Calculated properties

Task: estimate the HSEsol result for RhSiTe (space group Pbca).
Answer: calculated electronic band gap 0.9 eV

Q: What does DFT (r2SCAN) give for HfSiSe (space group P4/nmm)?
A: The calculated electronic band gap is 0.0 eV.

Task: estimate the DFT (r2SCAN) result for TaWC (space group P31m).
Answer: calculated electronic band gap 0.0 eV

Q: What does hybrid DFT (HSE06) give for cubic Tl2GaTi(AsO4)3 (space group P213)?
A: The calculated electronic band gap is 4.2 eV.

Q: What does hybrid DFT (HSE06) give for hexagonal AlB3O6 (space group P63/m)?
A: The calculated electronic band gap is 8.2 eV.

Task: estimate the hybrid DFT (HSE06) result for tetragonal Sr4Al2TaNbO12 (space group P4/mmm).
Answer: calculated electronic band gap 4.7 eV

Q: What does r2SCAN+U give for CuNiO2 (space group Cmmm)?
A: The calculated electronic band gap is 0.4 eV.
In the lab, CuNiO2 (phase not stated) shows a band gap of 2.4 eV (sol-gel film, grain size 115 nm).

Q: What does DD-r2SCANH with spin-orbit coupling give for Ag4CdP12 (space group P21/c)?
A: The calculated electronic band gap is 1.2 eV.

Q: What does an optimally tuned hybrid with spin-orbit coupling give for tetragonal HfO2 (space group P42/nmc)?
A: The calculated electronic band gap is 7.0 eV.
When HfO2 (phase not stated) is measured, the band gap is 5.65 eV (300 K).

Q: What does hybrid DFT (HSE06) give for hexagonal Ba3NiC6 (space group P63/m)?
A: The calculated electronic band gap is 1.3 eV.

Task: estimate the GW (G0W0 from r2SCAN) result for tetragonal LaDyTi2O5S2 (space group I4mm) (start: r²SCAN) (remark: 4f levels left out).
Answer: calculated electronic band gap 2.4 eV

Task: estimate the hybrid DFT (HSE06) result for tetragonal MgAl2Te4 (space group P-42m).
Answer: calculated electronic band gap 2.3 eV

Q: What does an optimally tuned hybrid with spin-orbit coupling give for rhombohedral YScO4H2 (space group R-3m)?
A: The calculated electronic band gap is 6.9 eV.

Q: What does hybrid DFT (HSE06) give for tetragonal Bi6O6TeCl4 (space group I4/mmm)?
A: The calculated electronic band gap is 0.8 eV.

Task: estimate the TASK result for AgZnPSe4 (space group I-4).
Answer: calculated electronic band gap 2.3 eV

Q: What does DFT (r2SCAN) give for Sc4Zr2SiS5 (space group C2/m)?
A: The calculated electronic band gap is 0.0 eV.